Computed values

PBEsol predicts that Si: the Si(001) surface with 3 O added, structure 083e39 has an energy relative to the initial configuration of -4.62 eV.